We ran LDA on a two-dimensional crystal of Pb3SnO4 in Pm (layer number N = 1) (remark: doubtful) and found that its electron affinity is 2.86 eV.
When a (100)-oriented tetragonal ZrO2 surface (9.1 Å thick) is calculated with PBE, the electron affinity is 2.19 eV. Experimentally, ZrO2 (phase not stated) has an electron affinity of 2.07 eV.
When the (10-10) surface of w-BN in P63mc (8.8 Å film) is calculated with PBEsol, the electron affinity is 2.71 eV. In the lab, BN (cubic, F-43m) shows an electron affinity of -0.3 eV.
When the (0001) facet of low quartz (SiO2) (9.1 Å thick) is calculated with LDA, the electron affinity is 4.59 eV. Measurements on SiO2 (phase not stated) find an electron affinity of 0.9 eV.
When a (010)-oriented GeSi5 surface in Imm2 (hydrogen-terminated film, 11.6 Å thick) is calculated with PBE, the electron affinity is 3.64 eV.
When a (001)-oriented YNbO4 surface in P2/c (10.5 Å thick) is calculated with PW91, the electron affinity is 3.64 eV.
We ran r²SCAN on a (10-10)-oriented wurtzite CdS surface (14.6 Å thick) and found that its electron affinity is 4.41 eV. Experiment gives CdS (P63mc) an electron affinity of 4.5 eV (approximate value).
When a (11-20)-oriented Zn5S2Se2Te surface in R3m (7.9 Å thick) is calculated with PBE, the electron affinity is 3.10 eV.
When a (100)-oriented Li3Cl2I surface in I4/mmm (3.9 Å thick) is calculated with LAK, the electron affinity is 1.77 eV.
We ran TPSS on a (001) surface slab of ordered Zr0.5Ti0.5O2 (~8 Å thick ({001} of the parent tetragonal lattice), outermost O replaced by Se) and found that its electron affinity is 5.18 eV.
We ran PBE on a (101)-oriented SrCo2As2 surface in I4/mmm (3.8 Å thick) and found that its electron affinity is 4.31 eV.
We ran HSE06@PBE on a (11-20)-oriented ordered Cd0.5Zn0.5Se surface in R3m (6.2 Å thick) and found that its electron affinity is 3.69 eV.